{"formula": "a-InGaZnO₄ obtained at a quenching rate of 270 K ps⁻¹", "case": "Zn atom (bonded to 5 O; to 4 O without the defect; 2.72 Å from the defect) at an O vacancy holding two H (charge +2; as one H on metal and a hydroxyl; the missing O was bonded to 2 In, 1 Ga and 1 Zn; nearest metals Ga at 1.7 Å, Zn at 2.2 Å, In at 2.3 Å, In at 2.3 Å and In at 3.7 Å)", "xc": "HSE06 on r²SCAN geometries", "remark": "such values missed their lab check; a learned potential made the glass", "electric quadrupole interaction constant C_Q(⁶⁷Zn) [MHz]": 24.1}